Formula, Symmetry, Case, Functional, Remark, Net magnetic moment [μB per atom], experiment
trigonal TiNb3S4Se4, "P3m1, no. 156", at 6 GPa, HISS, "doubtful: the cells may be in different spin or electronic states, so their differences needn't come from the stated change", 0.1, -
orthorhombic Fe3Ni, "Immm, no. 71", -, DFT (r2SCAN), -, 2.3, -
Ca2MnS3, P-3m1, on the lattice of Ca2MgS3, LDA+U, -, 0.8, -
tetragonal Hf3Mn3Ru4Ir2, "P4/mmm, no. 123", -, r2SCAN+rVV10, -, 1.0, -
tetragonal Fe3Ni5, "P4/mmm, no. 123", -, DFT-LDA, -, 1.3, -
tetragonal CrRh6Au, "P4/mmm, no. 123", -, WC, -, 0.0, -
CsNiRhCl6, P-31m, -, r2SCAN+rVV10, -, 0.2, -
trigonal ordered VSnS3.5Se0.5, "P3m1, no. 156", at 1 GPa, rVV10, -, 0.2, -
CoCu3Al, I4mm, -, WC, -, 0.3, -
tetragonal BiFeO3, -, +2.4% uniaxial strain along [110], rev-vdW-DF2, -, 0.0, "BiFeO3 (perovskite): saturation moment per atom 0.01 μB (in a saturating field, 5 K, weak ferromagnetism of canted antiferromagnet, epitaxial film, SQUID magnetometry)"
trigonal SrMnWO6, "P312, no. 149", -, PBEsol+SOC, -, 0.3, -
triclinic CuSiF6, "P-1, no. 2", -, PBE0-1/3, -, 0.1, -
trigonal Zr2VS4Se2, "P3m1, no. 156", at 2 GPa, r2SCAN+D3(BJ), -, 0.1, -
hexagonal URu3B2, "P6/mmm, no. 191", -, DFT-LDA, -, 0.2, -
monoclinic MnAt2, "C2/m, no. 12", -, DFT-LDA, -, 0.0, -
tetragonal PbCoS2, "P4/nmm, no. 129", spins alternating (110) planes, DFT (r2SCAN), doubtful, 0.0, -
tetragonal FeCo4AgGa2, "P4/mmm, no. 123", on the lattice of FeRh4AgGa2, SCAN+rVV10, -, 1.1, -
cubic ZrCo5, "F-43m, no. 216", -, AM05+SOC, -, 1.1, -
KMn2Br7, Cmmm, -, hybrid DFT (HSE06), not the ground state, 0.8, -
rhombohedral Pt3Mn4, "R3, no. 146", -, DFT (r2SCAN), not the ground state, 2.4, -
Y2NiO4, I4/mmm, -, DFT (r2SCAN), -, 0.0, -
triclinic CrPtF6, "P-1, no. 2", spins alternating (100) planes, SOGGA, "doubtful: the run may have ended in a false, metastable or unconverged electronic or spin state", 0.0, -
monoclinic FeTa2TeS5, "Cm, no. 8", -, rVV10, -, 0.2, -
Li4CoSn2S7, C2, -, DFT (r2SCAN), -, 0.2, -